r²SCAN+rVV10 run on adsorbed Pd6 cluster on the basal plane of monolayer 1T-HfS2, most stable flat-lying geometry finished: d_min(Pd-Pd) in the cluster = 2.69 angstrom, shortest distance to a surface S atom = 2.31 angstrom, Σq_Bader over the cluster atoms = 0.03 e, sum of the Hirshfeld spin moments of the cluster atoms = 0.0 μB, adhesion energy from a single-point free-cluster reference at the supported geometry (positive if bound) = 13.51 eV